Computed values

Compound	Symmetry	Case	Functional	Surface energy [J/m2]
InGaO3	R-3	(0001) surface, 9.4 Å film	PBE+D3(BJ)	1.4
rock-salt zirconium nitride	Fm-3m	(001) facet, 6.8-Å-thick slab	DFT-r2SCAN	1.6